Simulation summary

crystal; space group; functional; volume [Å³/atom]
MgNi2Ga; P4/mmm; PBEsol; 12.8
ordered Zn₀.₂₅Cd₀.₇₅SiAs₂; C2; PBEsol; 23.2